First-principles data

When S at the Σ5 (310)[001] symmetric tilt grain boundary in fcc Ag (substituting on the most compressed Ag site, one solute atom per 1.07 nm²) is calculated with DFT (r2SCAN) (remark: this method missed its lab check), the ΔE_seg (bulk Ag substitutional reference, negative = exothermic segregation) is 0.11 eV.